Relaxed structures from a DFT study of ZrCl4 adsorbed on TiN(111), with a full layer of F in the places of the next N

They can include metastable forms and reference structures, such as a clean host or a free molecule. Learned potentials proposed many of the starting structures, and made any amorphous part.

A slab (Cl4F12N36O12Ti48Zr), relaxed in r2SCAN+rVV10 with the first 48 atoms held:
113
Lattice="10.3475 0 0 -5.1737 8.9612 0 0 0 30" pbc="T T F"
O 1.725 0 5
O 6.898 0 5
O -0.862 1.494 5
O 4.311 1.494 5
O 1.725 2.987 5
O 6.898 2.987 5
O -0.862 4.481 5
O 4.311 4.481 5
O -3.449 5.974 5
O 1.725 5.974 5
O -0.862 7.468 5
O 4.311 7.468 5
Ti 3.449 0 5.95
Ti 8.623 0 5.95
Ti 0.862 1.494 5.95
Ti 6.036 1.494 5.95
Ti -1.725 2.987 5.95
Ti 3.449 2.987 5.95
Ti 0.862 4.481 5.95
Ti 6.036 4.481 5.95
Ti -1.725 5.974 5.95
Ti 3.449 5.974 5.95
Ti -4.311 7.468 5.95
Ti 0.862 7.468 5.95
N 0 0 7.17
N 5.174 0 7.17
N 2.587 1.494 7.17
N 7.761 1.494 7.17
N 0 2.987 7.17
N 5.174 2.987 7.17
N -2.587 4.481 7.17
N 2.587 4.481 7.17
N 0 5.974 7.17
N 5.174 5.974 7.17
N -2.587 7.468 7.17
N 2.587 7.468 7.17
Ti 1.725 0 8.389
Ti 6.898 0 8.389
Ti -0.862 1.494 8.389
Ti 4.311 1.494 8.389
Ti 1.725 2.987 8.389
Ti 6.898 2.987 8.389
Ti -0.862 4.481 8.389
Ti 4.311 4.481 8.389
Ti -3.449 5.974 8.389
Ti 1.725 5.974 8.389
Ti -0.862 7.468 8.389
Ti 4.311 7.468 8.389
N 3.456 0.002 9.625
N 8.625 0.004 9.636
N 0.86 1.499 9.625
N 6.037 1.493 9.617
N -1.719 2.988 9.625
N 3.452 2.992 9.635
N 0.863 4.482 9.617
N 6.034 4.487 9.625
N -1.721 5.979 9.635
N 3.455 5.975 9.626
N -4.312 7.468 9.617
N 0.859 7.474 9.626
Ti 5.183 0.015 10.876
Ti 2.579 1.481 10.87
Ti 7.747 1.506 10.875
Ti 0.009 3.002 10.866
Ti 5.194 2.981 10.865
Ti 2.573 4.494 10.876
Ti 7.753 4.468 10.87
Ti 0.018 5.969 10.876
Ti 5.182 5.99 10.876
Ti -2.602 7.482 10.865
Ti 2.578 7.453 10.861
Ti -5.156 8.955 10.876
N 6.897 2.985 12.031
N 1.723 5.972 12.034
N -3.451 8.959 12.031
N 6.887 0.008 12.096
N -0.858 1.501 12.116
N 4.32 1.487 12.09
N 1.714 2.992 12.093
N -0.853 4.474 12.092
N 4.314 4.494 12.117
N 6.888 5.978 12.09
N -0.852 7.477 12.117
N 4.324 7.462 12.096
Ti 3.385 0.022 13.18
Ti 0.916 1.455 13.178
Ti 6.056 1.55 13.175
Ti 3.441 2.963 13.171
Ti 8.562 3.015 13.178
Ti 6.087 4.436 13.179
Ti 0.887 4.524 13.174
Ti -1.74 5.955 13.171
Ti 3.383 6.011 13.189
Ti 0.927 7.429 13.189
Ti -4.274 7.513 13.175
Ti 3.432 8.931 13.178
F 5.174 0.014 14.345
F 5.186 5.982 14.345
F 10.339 0.006 14.422
F 7.77 1.489 14.421
F 0.001 2.989 14.355
F 5.154 3.002 14.438
F 2.598 4.464 14.422
F -0.02 5.976 14.423
F -2.564 7.458 14.437
F 2.599 1.514 14.478
F -2.576 4.502 14.478
F 2.602 7.495 14.531
Cl 8.915 0.507 17.248
Cl 3.748 5.626 17.189
Cl 0.414 7.548 17.189
Zr 2.628 7.535 17.904
Cl 2.607 7.499 20.223

A slab (Cl4F12N36O12Ti48Zr), relaxed in r2SCAN+rVV10 with the first 48 atoms held:
113
Lattice="10.3475 0 0 -5.1737 8.9612 0 0 0 30" pbc="T T F"
O 1.725 0 5
O 6.898 0 5
O -0.862 1.494 5
O 4.311 1.494 5
O 1.725 2.987 5
O 6.898 2.987 5
O -0.862 4.481 5
O 4.311 4.481 5
O -3.449 5.974 5
O 1.725 5.974 5
O -0.862 7.468 5
O 4.311 7.468 5
Ti 3.449 0 5.95
Ti 8.623 0 5.95
Ti 0.862 1.494 5.95
Ti 6.036 1.494 5.95
Ti -1.725 2.987 5.95
Ti 3.449 2.987 5.95
Ti 0.862 4.481 5.95
Ti 6.036 4.481 5.95
Ti -1.725 5.974 5.95
Ti 3.449 5.974 5.95
Ti -4.311 7.468 5.95
Ti 0.862 7.468 5.95
N 0 0 7.17
N 5.174 0 7.17
N 2.587 1.494 7.17
N 7.761 1.494 7.17
N 0 2.987 7.17
N 5.174 2.987 7.17
N -2.587 4.481 7.17
N 2.587 4.481 7.17
N 0 5.974 7.17
N 5.174 5.974 7.17
N -2.587 7.468 7.17
N 2.587 7.468 7.17
Ti 1.725 0 8.389
Ti 6.898 0 8.389
Ti -0.862 1.494 8.389
Ti 4.311 1.494 8.389
Ti 1.725 2.987 8.389
Ti 6.898 2.987 8.389
Ti -0.862 4.481 8.389
Ti 4.311 4.481 8.389
Ti -3.449 5.974 8.389
Ti 1.725 5.974 8.389
Ti -0.862 7.468 8.389
Ti 4.311 7.468 8.389
N 3.455 0.001 9.625
N 8.626 0.005 9.635
N 0.86 1.499 9.625
N 6.037 1.494 9.617
N -1.718 2.989 9.625
N 3.452 2.991 9.635
N 0.862 4.481 9.617
N 6.034 4.486 9.625
N -1.722 5.979 9.635
N 3.455 5.975 9.625
N -4.311 7.468 9.618
N 0.861 7.474 9.625
Ti 5.182 0.015 10.873
Ti 2.579 1.48 10.867
Ti 7.748 1.507 10.872
Ti 0.009 3.002 10.873
Ti 5.192 2.981 10.872
Ti 2.572 4.494 10.872
Ti 7.752 4.468 10.867
Ti 0.019 5.97 10.872
Ti 5.183 5.989 10.873
Ti -2.601 7.482 10.872
Ti 2.58 7.454 10.867
Ti -5.154 8.956 10.872
N 6.897 2.985 12.028
N 1.723 5.972 12.029
N -3.45 8.959 12.034
N 6.889 0.006 12.095
N -0.857 1.504 12.115
N 4.323 1.488 12.095
N 1.714 2.994 12.095
N -0.852 4.475 12.095
N 4.316 4.489 12.115
N 6.887 5.98 12.096
N -0.856 7.478 12.115
N 4.322 7.461 12.095
Ti 3.389 0.026 13.179
Ti 0.915 1.454 13.18
Ti 6.067 1.545 13.177
Ti 3.436 2.964 13.173
Ti 8.557 3.014 13.18
Ti 6.09 4.436 13.181
Ti 0.891 4.533 13.177
Ti -1.737 5.953 13.173
Ti 3.383 5.999 13.181
Ti 0.918 7.424 13.18
Ti -4.284 7.516 13.178
Ti 3.437 8.94 13.173
F 5.186 0.004 14.344
F -0.002 3 14.344
F 5.172 5.971 14.344
F 10.334 0.013 14.438
F 7.781 1.484 14.435
F 5.155 2.997 14.435
F 2.605 4.469 14.435
F -0.019 5.987 14.435
F -2.567 7.464 14.437
F 2.595 1.509 14.486
F -2.575 4.504 14.482
F 2.601 7.489 14.482
Cl 5.87 7.097 17.234
Cl 3.965 0.097 17.265
Cl 0.629 1.947 17.262
Zr 1.761 0.056 18.001
Cl 1.751 0.041 20.322

A slab (Cl4F12N36O12Ti48Zr), relaxed in r2SCAN+rVV10 with the first 48 atoms held:
113
Lattice="10.3475 0 0 -5.1737 8.9612 0 0 0 30" pbc="T T F"
O 1.725 0 5
O 6.898 0 5
O -0.862 1.494 5
O 4.311 1.494 5
O 1.725 2.987 5
O 6.898 2.987 5
O -0.862 4.481 5
O 4.311 4.481 5
O -3.449 5.974 5
O 1.725 5.974 5
O -0.862 7.468 5
O 4.311 7.468 5
Ti 3.449 0 5.95
Ti 8.623 0 5.95
Ti 0.862 1.494 5.95
Ti 6.036 1.494 5.95
Ti -1.725 2.987 5.95
Ti 3.449 2.987 5.95
Ti 0.862 4.481 5.95
Ti 6.036 4.481 5.95
Ti -1.725 5.974 5.95
Ti 3.449 5.974 5.95
Ti -4.311 7.468 5.95
Ti 0.862 7.468 5.95
N 0 0 7.17
N 5.174 0 7.17
N 2.587 1.494 7.17
N 7.761 1.494 7.17
N 0 2.987 7.17
N 5.174 2.987 7.17
N -2.587 4.481 7.17
N 2.587 4.481 7.17
N 0 5.974 7.17
N 5.174 5.974 7.17
N -2.587 7.468 7.17
N 2.587 7.468 7.17
Ti 1.725 0 8.389
Ti 6.898 0 8.389
Ti -0.862 1.494 8.389
Ti 4.311 1.494 8.389
Ti 1.725 2.987 8.389
Ti 6.898 2.987 8.389
Ti -0.862 4.481 8.389
Ti 4.311 4.481 8.389
Ti -3.449 5.974 8.389
Ti 1.725 5.974 8.389
Ti -0.862 7.468 8.389
Ti 4.311 7.468 8.389
N 3.455 0.001 9.625
N 8.626 0.005 9.635
N 0.86 1.5 9.625
N 6.036 1.494 9.617
N -1.718 2.988 9.625
N 3.452 2.992 9.636
N 0.863 4.481 9.617
N 6.034 4.487 9.625
N -1.722 5.979 9.636
N 3.456 5.975 9.625
N -4.311 7.468 9.617
N 0.86 7.474 9.625
Ti 5.182 0.015 10.873
Ti 2.579 1.481 10.867
Ti 7.746 1.508 10.872
Ti 0.009 3.002 10.873
Ti 5.193 2.982 10.872
Ti 2.573 4.495 10.872
Ti 7.753 4.467 10.867
Ti 0.019 5.97 10.872
Ti 5.183 5.989 10.873
Ti -2.602 7.481 10.872
Ti 2.579 7.454 10.867
Ti -5.154 8.956 10.871
N 6.897 2.984 12.029
N 1.724 5.974 12.028
N -3.452 8.959 12.029
N 6.886 0.006 12.094
N -0.856 1.505 12.114
N 4.322 1.487 12.096
N 1.714 2.994 12.095
N -0.851 4.475 12.096
N 4.318 4.491 12.115
N 6.887 5.98 12.096
N -0.856 7.478 12.116
N 4.323 7.46 12.095
Ti 3.382 0.026 13.181
Ti 0.918 1.451 13.181
Ti 6.066 1.545 13.179
Ti 3.436 2.966 13.173
Ti 8.557 3.014 13.182
Ti 6.092 4.436 13.181
Ti 0.894 4.535 13.177
Ti -1.737 5.953 13.173
Ti 3.384 6 13.182
Ti 0.917 7.425 13.182
Ti -4.281 7.519 13.179
Ti 3.436 8.941 13.166
F 5.168 0.006 14.342
F 0.008 3 14.341
F 5.18 5.972 14.344
F 10.323 0.015 14.436
F 7.783 1.478 14.438
F 5.156 2.998 14.435
F 2.607 4.472 14.436
F -0.018 5.987 14.435
F -2.568 7.458 14.436
F 2.599 1.516 14.483
F -2.573 4.502 14.483
F 2.604 7.496 14.484
Cl -0.673 1.998 17.247
Cl 6.428 0.001 17.265
Cl 4.615 7.148 17.265
Zr 8.632 0.064 18.004
Cl 8.639 0.083 20.325

A slab (Cl4F12N36O12Ti48Zr), relaxed in r2SCAN+rVV10 with the first 48 atoms held:
113
Lattice="10.3475 0 0 -5.1737 8.9612 0 0 0 30" pbc="T T F"
O 1.725 0 5
O 6.898 0 5
O -0.862 1.494 5
O 4.311 1.494 5
O 1.725 2.987 5
O 6.898 2.987 5
O -0.862 4.481 5
O 4.311 4.481 5
O -3.449 5.974 5
O 1.725 5.974 5
O -0.862 7.468 5
O 4.311 7.468 5
Ti 3.449 0 5.95
Ti 8.623 0 5.95
Ti 0.862 1.494 5.95
Ti 6.036 1.494 5.95
Ti -1.725 2.987 5.95
Ti 3.449 2.987 5.95
Ti 0.862 4.481 5.95
Ti 6.036 4.481 5.95
Ti -1.725 5.974 5.95
Ti 3.449 5.974 5.95
Ti -4.311 7.468 5.95
Ti 0.862 7.468 5.95
N 0 0 7.17
N 5.174 0 7.17
N 2.587 1.494 7.17
N 7.761 1.494 7.17
N 0 2.987 7.17
N 5.174 2.987 7.17
N -2.587 4.481 7.17
N 2.587 4.481 7.17
N 0 5.974 7.17
N 5.174 5.974 7.17
N -2.587 7.468 7.17
N 2.587 7.468 7.17
Ti 1.725 0 8.389
Ti 6.898 0 8.389
Ti -0.862 1.494 8.389
Ti 4.311 1.494 8.389
Ti 1.725 2.987 8.389
Ti 6.898 2.987 8.389
Ti -0.862 4.481 8.389
Ti 4.311 4.481 8.389
Ti -3.449 5.974 8.389
Ti 1.725 5.974 8.389
Ti -0.862 7.468 8.389
Ti 4.311 7.468 8.389
N 3.451 0.012 9.625
N 0.874 1.495 9.627
N 6.039 1.502 9.635
N 3.452 2.996 9.626
N 8.615 2.991 9.616
N 0.871 4.486 9.629
N 6.039 4.479 9.634
N -1.733 5.974 9.612
N 3.452 5.965 9.623
N -4.306 7.465 9.633
N 0.87 7.478 9.625
N 3.453 8.957 9.614
Ti -0.021 2.983 10.842
Ti -0.027 5.997 10.842
Ti 5.165 0.001 10.879
Ti 10.338 0.002 10.876
Ti 2.611 1.517 10.867
Ti 7.784 1.486 10.857
Ti 5.156 2.994 10.886
Ti -2.575 4.481 10.89
Ti 2.597 4.475 10.893
Ti 5.159 5.975 10.853
Ti -2.561 7.474 10.858
Ti 2.609 7.462 10.852
N 9.474 1.483 12.025
N -0.874 4.487 12.036
N 4.309 7.447 12.044
N -0.863 7.483 12.024
N 6.894 0.036 12.113
N 4.301 1.515 12.095
N 1.766 2.99 12.12
N 6.922 2.996 12.114
N 4.296 4.465 12.076
N 1.746 5.991 12.098
N 6.904 5.951 12.119
N -3.451 8.945 12.103
Ti 0.801 1.512 13.148
Ti 0.8 4.493 13.146
Ti 3.506 8.944 13.147
Ti 5.999 1.574 13.243
Ti -1.631 2.961 13.168
Ti -1.643 6.008 13.153
Ti 3.552 5.965 13.236
Ti 5.977 7.406 13.216
Ti 0.813 7.486 13.158
Ti -1.677 8.944 13.166
Ti 3.518 2.993 13.326
Ti 5.978 4.463 13.271
F 2.479 1.37 14.334
F -2.439 4.536 14.314
F 2.443 4.595 14.342
F 2.554 7.495 14.348
F 0.025 0.032 14.416
F 7.876 1.411 14.361
F 0.029 5.995 14.433
F -2.555 7.475 14.37
F 5.203 0.017 14.455
F 0.041 3.002 14.451
F 6.131 2.97 14.834
Cl 5.185 5.954 15.116
F 3.875 2.995 15.403
Zr 5.292 3.159 16.844
Cl 7.358 4.129 17.407
Cl 5.419 0.974 17.611
Cl 3.853 4.326 18.261

A slab (Cl4F12N36O12Ti48Zr), relaxed in rev-vdW-DF2 with the first 48 atoms held:
113
Lattice="10.362 0 0 -5.181 8.9737 0 0 0 30.042" pbc="T T F"
O 1.727 0 5.007
O 6.908 0 5.007
O -0.863 1.496 5.007
O 4.317 1.496 5.007
O 1.727 2.991 5.007
O 6.908 2.991 5.007
O -0.863 4.487 5.007
O 4.317 4.487 5.007
O -3.454 5.982 5.007
O 1.727 5.982 5.007
O -0.863 7.479 5.007
O 4.317 7.479 5.007
Ti 3.454 0 5.958
Ti 8.635 0 5.958
Ti 0.863 1.496 5.958
Ti 6.045 1.496 5.958
Ti -1.727 2.991 5.958
Ti 3.454 2.991 5.958
Ti 0.863 4.487 5.958
Ti 6.045 4.487 5.958
Ti -1.727 5.982 5.958
Ti 3.454 5.982 5.958
Ti -4.317 7.479 5.958
Ti 0.863 7.479 5.958
N 0 0 7.18
N 5.181 0 7.18
N 2.591 1.496 7.18
N 7.772 1.496 7.18
N 0 2.991 7.18
N 5.181 2.991 7.18
N -2.591 4.487 7.18
N 2.591 4.487 7.18
N 0 5.982 7.18
N 5.181 5.982 7.18
N -2.591 7.479 7.18
N 2.591 7.479 7.18
Ti 1.727 0 8.401
Ti 6.908 0 8.401
Ti -0.863 1.496 8.401
Ti 4.317 1.496 8.401
Ti 1.727 2.991 8.401
Ti 6.908 2.991 8.401
Ti -0.863 4.487 8.401
Ti 4.317 4.487 8.401
Ti -3.454 5.982 8.401
Ti 1.727 5.982 8.401
Ti -0.863 7.479 8.401
Ti 4.317 7.479 8.401
N 3.46 0.001 9.639
N 8.637 0.004 9.648
N 0.862 1.5 9.639
N 6.045 1.496 9.633
N -1.722 2.992 9.639
N 3.456 2.995 9.647
N 0.864 4.488 9.633
N 6.043 4.492 9.639
N -1.724 5.987 9.647
N 3.459 5.983 9.64
N -4.318 7.479 9.633
N 0.862 7.483 9.64
Ti 5.188 0.012 10.888
Ti 2.584 1.486 10.881
Ti 7.76 1.506 10.886
Ti 0.007 3.003 10.883
Ti 5.196 2.987 10.881
Ti 2.579 4.498 10.886
Ti 7.766 4.477 10.881
Ti 0.015 5.978 10.886
Ti 5.188 5.995 10.888
Ti -2.602 7.489 10.881
Ti 2.584 7.468 10.879
Ti -5.166 8.969 10.886
N 1.726 -0.001 12.059
N 6.9 0.005 12.109
N -0.86 1.502 12.127
N 4.324 1.491 12.106
N 1.719 2.995 12.107
N 6.907 2.99 12.059
N -0.856 4.482 12.107
N 4.321 4.496 12.128
N 1.726 5.981 12.062
N 6.9 5.986 12.106
N -0.857 7.486 12.128
N 4.326 7.473 12.109
Ti 3.404 0.019 13.196
Ti 0.906 1.465 13.196
Ti 6.063 1.537 13.193
Ti 3.445 2.972 13.191
Ti 8.587 3.013 13.196
Ti 0.884 4.522 13.192
Ti 6.086 4.453 13.196
Ti -1.739 5.965 13.191
Ti 3.404 6.006 13.2
Ti 0.908 7.447 13.2
Ti -4.291 7.515 13.193
Ti 3.442 8.953 13.194
F 5.182 0.011 14.396
F 0.002 2.995 14.402
F 5.19 5.989 14.396
F 10.356 0.006 14.457
F 2.599 1.509 14.501
F 7.78 1.494 14.457
F 5.168 3.002 14.466
F -2.583 4.501 14.501
F 2.599 4.477 14.458
F -0.013 5.985 14.458
F -2.575 7.473 14.466
F 2.6 7.495 14.528
Cl 8.91 0.479 17.395
Cl 3.732 5.622 17.351
Cl 0.41 7.539 17.351
Zr 2.618 7.529 18.097
Cl 2.603 7.502 20.423

A slab (Cl4F12N36O12Ti48Zr), relaxed in vdW-DF2 with the first 48 atoms held:
113
Lattice="10.6041 0 0 -5.3021 9.1834 0 0 0 30.744" pbc="T T F"
O 1.768 0 5.124
O 7.069 0 5.124
O -0.883 1.531 5.124
O 4.418 1.531 5.124
O 1.768 3.061 5.124
O 7.069 3.061 5.124
O -0.883 4.592 5.124
O 4.418 4.592 5.124
O -3.535 6.122 5.124
O 1.768 6.122 5.124
O -0.883 7.653 5.124
O 4.418 7.653 5.124
Ti 3.534 0 6.098
Ti 8.837 0 6.098
Ti 0.883 1.531 6.098
Ti 6.186 1.531 6.098
Ti -1.768 3.061 6.098
Ti 3.534 3.061 6.098
Ti 0.883 4.592 6.098
Ti 6.186 4.592 6.098
Ti -1.768 6.122 6.098
Ti 3.534 6.122 6.098
Ti -4.418 7.653 6.098
Ti 0.883 7.653 6.098
N 0 0 7.348
N 5.302 0 7.348
N 2.651 1.531 7.348
N 7.953 1.531 7.348
N 0 3.061 7.348
N 5.302 3.061 7.348
N -2.651 4.592 7.348
N 2.651 4.592 7.348
N 0 6.122 7.348
N 5.302 6.122 7.348
N -2.651 7.653 7.348
N 2.651 7.653 7.348
Ti 1.768 0 8.597
Ti 7.069 0 8.597
Ti -0.883 1.531 8.597
Ti 4.418 1.531 8.597
Ti 1.768 3.061 8.597
Ti 7.069 3.061 8.597
Ti -0.883 4.592 8.597
Ti 4.418 4.592 8.597
Ti -3.535 6.122 8.597
Ti 1.768 6.122 8.597
Ti -0.883 7.653 8.597
Ti 4.418 7.653 8.597
N 3.539 0.001 9.861
N 8.839 0.003 9.868
N 0.883 1.534 9.861
N 6.187 1.531 9.855
N -1.764 3.062 9.861
N 3.536 3.065 9.867
N 0.885 4.593 9.855
N 6.184 4.596 9.861
N -1.765 6.126 9.867
N 3.539 6.123 9.862
N -4.419 7.654 9.855
N 0.882 7.657 9.862
Ti 5.309 0.011 11.143
Ti 2.646 1.522 11.137
Ti 7.943 1.54 11.141
Ti 0.006 3.073 11.13
Ti 5.316 3.056 11.129
Ti 2.641 4.601 11.141
Ti 7.949 4.583 11.137
Ti 0.013 6.118 11.141
Ti 5.308 6.134 11.143
Ti 2.645 7.643 11.126
Ti -2.662 7.663 11.129
Ti -5.289 9.179 11.141
N 7.063 0.006 12.391
N -0.881 1.535 12.409
N 4.423 1.528 12.386
N 1.762 3.064 12.388
N 7.069 3.06 12.357
N -0.878 4.589 12.387
N 4.419 4.6 12.41
N 1.766 6.12 12.359
N 7.064 6.125 12.387
N -0.878 7.658 12.41
N 4.426 7.65 12.39
N -3.536 9.182 12.357
Ti 3.496 0.016 13.5
Ti 0.919 1.512 13.499
Ti 6.194 1.565 13.497
Ti 3.529 3.042 13.496
Ti 8.803 3.083 13.499
Ti 0.895 4.612 13.495
Ti 6.218 4.566 13.501
Ti -1.781 6.108 13.496
Ti 3.494 6.152 13.505
Ti 0.929 7.632 13.505
Ti -4.394 7.677 13.497
Ti 3.52 9.158 13.498
F 5.303 0.01 14.717
F 0 3.062 14.729
F 5.31 6.128 14.717
F -0.002 0.004 14.759
F 2.658 1.54 14.804
F 7.957 1.531 14.758
F 5.292 3.072 14.776
F -2.646 4.602 14.804
F 2.655 4.584 14.758
F -0.009 6.122 14.759
F -2.637 7.649 14.775
F 2.659 7.667 14.846
Cl 3.788 5.739 17.642
Cl 0.414 7.69 17.641
Cl 9.091 0.451 17.666
Zr 2.661 7.683 18.387
Cl 2.65 7.668 20.748

A slab (Cl4F12N36O12Ti48Zr), relaxed in rev-vdW-DF2 with the first 48 atoms held:
113
Lattice="10.362 0 0 -5.181 8.9737 0 0 0 30.042" pbc="T T F"
O 1.727 0 5.007
O 6.908 0 5.007
O -0.863 1.496 5.007
O 4.317 1.496 5.007
O 1.727 2.991 5.007
O 6.908 2.991 5.007
O -0.863 4.487 5.007
O 4.317 4.487 5.007
O -3.454 5.982 5.007
O 1.727 5.982 5.007
O -0.863 7.479 5.007
O 4.317 7.479 5.007
Ti 3.454 0 5.958
Ti 8.635 0 5.958
Ti 0.863 1.496 5.958
Ti 6.045 1.496 5.958
Ti -1.727 2.991 5.958
Ti 3.454 2.991 5.958
Ti 0.863 4.487 5.958
Ti 6.045 4.487 5.958
Ti -1.727 5.982 5.958
Ti 3.454 5.982 5.958
Ti -4.317 7.479 5.958
Ti 0.863 7.479 5.958
N 0 0 7.18
N 5.181 0 7.18
N 2.591 1.496 7.18
N 7.772 1.496 7.18
N 0 2.991 7.18
N 5.181 2.991 7.18
N -2.591 4.487 7.18
N 2.591 4.487 7.18
N 0 5.982 7.18
N 5.181 5.982 7.18
N -2.591 7.479 7.18
N 2.591 7.479 7.18
Ti 1.727 0 8.401
Ti 6.908 0 8.401
Ti -0.863 1.496 8.401
Ti 4.317 1.496 8.401
Ti 1.727 2.991 8.401
Ti 6.908 2.991 8.401
Ti -0.863 4.487 8.401
Ti 4.317 4.487 8.401
Ti -3.454 5.982 8.401
Ti 1.727 5.982 8.401
Ti -0.863 7.479 8.401
Ti 4.317 7.479 8.401
N 3.453 0.009 9.639
N 0.876 1.496 9.641
N 6.046 1.505 9.649
N 3.457 2.998 9.642
N 8.63 2.994 9.63
N 0.874 4.492 9.643
N 6.046 4.485 9.649
N -1.735 5.982 9.626
N 3.455 5.976 9.639
N -4.313 7.473 9.647
N 0.87 7.489 9.64
N 3.456 8.971 9.627
Ti 5.169 0.006 10.888
Ti 2.615 1.515 10.887
Ti 7.791 1.491 10.872
Ti -0.015 2.988 10.857
Ti 5.162 2.999 10.903
Ti -2.58 4.486 10.899
Ti 2.607 4.482 10.907
Ti -0.024 6 10.855
Ti 5.165 5.978 10.875
Ti -2.57 7.479 10.874
Ti 2.609 7.478 10.87
Ti 5.17 8.971 10.882
N 9.49 1.486 12.042
N -0.863 7.492 12.042
N 6.908 0.03 12.126
N 4.309 1.521 12.122
N 1.765 2.995 12.141
N 6.929 2.998 12.128
N -0.876 4.493 12.052
N 4.307 4.47 12.108
N 1.741 5.998 12.113
N 6.911 5.959 12.134
N 4.317 7.458 12.065
N -3.454 8.96 12.116
Ti 0.804 1.506 13.169
Ti 6.023 1.547 13.244
Ti -1.642 2.969 13.185
Ti 0.8 4.501 13.168
Ti -1.652 6.014 13.171
Ti 3.53 5.976 13.24
Ti 5.998 7.435 13.225
Ti 0.815 7.499 13.18
Ti -1.682 8.957 13.185
Ti 3.515 8.958 13.169
Ti 3.493 2.999 13.332
Ti 6.001 4.472 13.274
F 2.475 1.357 14.374
F 7.894 1.415 14.4
F -2.446 4.54 14.355
F 2.433 4.618 14.387
F -2.556 7.484 14.408
F 2.555 7.511 14.389
F 0.021 0.03 14.456
F 5.202 0.017 14.49
F 0.034 3.003 14.479
F 0.019 6.006 14.465
F 6.096 2.959 14.835
Cl 5.185 5.969 15.106
F 3.846 2.999 15.45
Zr 5.272 3.093 16.891
Cl 7.34 4.076 17.433
Cl 5.407 0.902 17.651
Cl 3.864 4.25 18.351

A slab (Cl4F12N36O12Ti48Zr), relaxed in vdW-DF2 with the first 48 atoms held:
113
Lattice="10.6041 0 0 -5.3021 9.1834 0 0 0 30.744" pbc="T T F"
O 1.768 0 5.124
O 7.069 0 5.124
O -0.883 1.531 5.124
O 4.418 1.531 5.124
O 1.768 3.061 5.124
O 7.069 3.061 5.124
O -0.883 4.592 5.124
O 4.418 4.592 5.124
O -3.535 6.122 5.124
O 1.768 6.122 5.124
O -0.883 7.653 5.124
O 4.418 7.653 5.124
Ti 3.534 0 6.098
Ti 8.837 0 6.098
Ti 0.883 1.531 6.098
Ti 6.186 1.531 6.098
Ti -1.768 3.061 6.098
Ti 3.534 3.061 6.098
Ti 0.883 4.592 6.098
Ti 6.186 4.592 6.098
Ti -1.768 6.122 6.098
Ti 3.534 6.122 6.098
Ti -4.418 7.653 6.098
Ti 0.883 7.653 6.098
N 0 0 7.348
N 5.302 0 7.348
N 2.651 1.531 7.348
N 7.953 1.531 7.348
N 0 3.061 7.348
N 5.302 3.061 7.348
N -2.651 4.592 7.348
N 2.651 4.592 7.348
N 0 6.122 7.348
N 5.302 6.122 7.348
N -2.651 7.653 7.348
N 2.651 7.653 7.348
Ti 1.768 0 8.597
Ti 7.069 0 8.597
Ti -0.883 1.531 8.597
Ti 4.418 1.531 8.597
Ti 1.768 3.061 8.597
Ti 7.069 3.061 8.597
Ti -0.883 4.592 8.597
Ti 4.418 4.592 8.597
Ti -3.535 6.122 8.597
Ti 1.768 6.122 8.597
Ti -0.883 7.653 8.597
Ti 4.418 7.653 8.597
N -1.778 6.122 9.849
N 3.537 0.013 9.861
N 0.895 1.532 9.863
N 6.187 1.539 9.871
N 3.537 3.071 9.864
N 8.826 3.064 9.852
N 0.892 4.596 9.865
N 6.187 4.59 9.872
N 3.539 6.111 9.861
N -4.414 7.649 9.868
N 0.89 7.661 9.861
N 3.539 9.178 9.851
Ti 10.597 0 11.147
Ti 7.975 1.518 11.121
Ti 2.675 1.558 11.131
Ti -0.026 3.058 11.094
Ti -0.031 6.141 11.101
Ti 5.29 6.125 11.116
Ti 2.673 7.641 11.111
Ti -2.623 7.664 11.116
Ti -0.005 9.182 11.148
Ti 5.281 3.068 11.151
Ti -2.645 4.592 11.17
Ti 2.657 4.584 11.171
N 9.714 1.524 12.331
N -0.89 4.596 12.336
N -0.882 7.665 12.335
N 7.06 0.036 12.406
N 4.409 1.553 12.401
N 1.809 3.063 12.419
N 7.09 3.069 12.415
N 4.402 4.576 12.387
N 1.787 6.138 12.391
N 7.07 6.097 12.42
N 4.416 7.633 12.351
N -3.54 9.163 12.396
Ti 0.837 1.55 13.465
Ti -1.677 3.04 13.491
Ti 0.826 4.602 13.469
Ti -1.695 6.151 13.476
Ti 6.134 7.578 13.541
Ti 0.852 7.665 13.475
Ti -1.737 9.171 13.481
Ti 3.575 9.168 13.463
Ti 6.147 1.628 13.57
Ti 6.119 4.563 13.613
Ti 3.641 6.116 13.562
Ti 3.616 3.063 13.673
F 0.016 0.029 14.741
F 2.543 1.401 14.688
F 8.073 1.454 14.705
F -2.509 4.64 14.668
F 2.51 4.708 14.687
F -2.615 7.658 14.716
F 2.62 7.682 14.699
F 5.323 0.014 14.776
F 0.039 3.071 14.789
F 0.022 6.145 14.769
F 6.243 3.021 15.214
Cl 5.31 6.118 15.487
F 3.943 3.066 15.841
Zr 5.397 3.086 17.307
Cl 5.618 0.826 17.946
Cl 7.46 4.149 17.87
Cl 3.942 4.114 18.872
